## tetragonal intermetallic ReNi4 (I4/m)
PBE, from the Fermi surface results
direction-averaged plasma frequency: 2.89 eV

## orthorhombic LiMn2CuAs2 (lithium manganese copper arsenide) (Ibam)
r2SCAN, averaged at 300 K results
average effective mass of holes: 1.10 m0

## cubic intermetallic TiNi2Be (Fm-3m)
DFT-PBE results
E_form: -0.40 eV per atom

## PrAcO2Te (P4/nmm)
DFT-r2SCAN results
V/N: 23.3 Å^3/atom